{"formula": "gas-phase oxygen transfer MoCp(CO)(NO) + N2O → MoOCp(CO)(NO) + N2", "xc": "ωB97X-V", "Hirshfeld charge on the Mo in the first reactant [e]": 0.43}